{"compound": "4H-SiC(0001) saturated with OH, one on every outermost Si atom", "system": "reaction O-H* + Ti(NMe2)4 → O-Ti(NMe2)3* + HNMe2 (first ligand exchange), 0.98 nm² cell", "method": "r²SCAN+rVV10", "remark": "on the hexagonally stacked one of this polytype's two terraces", "d(Ti-O) of the new bond, product [angstrom]": 1.87}
{"compound": "hydroxylated anatase TiO2(001), with 4.7 terminal OH per nm²", "system": "reaction O-H* + Ti(OEt)4 → O-Ti(OEt)3* + EtOH (first ligand exchange), 1.28 nm² cell", "method": "r²SCAN+rVV10", "remark": "other bonds change too; the path is probably at a poor site", "d(Ti-O) of the new bond, product [angstrom]": 1.90}